* Hg2Cr2TaSe6 [C2/m]: r2SCAN+rVV10 closest Cr–Se contact distance 2.52 Å, closest Ta–Se contact distance 2.57 Å, closest Hg–Se contact distance 3.23 Å
* K2Mg(NH2)4 [P2_1/c]: r2SCAN closest N–H contact distance 1.02 Å, closest Mg–N contact distance 2.06 Å, closest K–N contact distance 2.82 Å
* CuAu2Zn [P4/mmm]: r2SCAN closest Cu–Au contact distance 2.68 Å, closest Au–Zn contact distance 2.71 Å
* LaNb(PO4)2(SO4) [Cc]: r2SCAN closest S–O contact distance 1.45 Å, closest P–O contact distance 1.49 Å, closest Nb–O contact distance 1.90 Å, closest La–O contact distance 2.31 Å
* Sc6PdGa2 [Immm]: r2SCAN NN Ga–Ga separation 2.42 Å, closest Sc–Ga contact distance 2.67 Å, closest Sc–Pd contact distance 2.86 Å
* ζ-Cu10Sn3 [P6_3/m]: r2SCAN NN Cu–Cu separation 2.54 Å, closest Cu–Sn contact distance 2.64 Å
* Ba2PdSe [Cmcm]: r2SCAN+rVV10 NN Pd–Pd separation 2.91 Å, closest Ba–Se contact distance 3.24 Å
* Na2Ag2NiCl6 [C2/m]: r2SCAN+U+rVV10 closest Ni–Cl contact distance 2.39 Å, closest Ag–Cl contact distance 2.68 Å, closest Na–Cl contact distance 2.71 Å